Simulation summary

| Compound | Case | Functional | H-Ge distance at the transition state (a bond that the reaction forms) [Å] | Ge-O distance at the transition state (a bond that the reaction forms) [Å] | O-H distance at the transition state (a bond that the reaction breaks) [Å] | Ge-Ge distance at the transition state (a bond that the reaction breaks) [Å] |
|---|---|---|---|---|---|---|
| α-cristobalite SiO2(101) with 4.9 single silanols per nm² | reaction O-H* + Ge2H6 → O-GeH3* + GeH4 (first ligand exchange; GeH3 = germyl), 1.63 nm² cell | r²SCAN+rVV10 | 2.24 | 2.06 | 1.01 | 2.94 |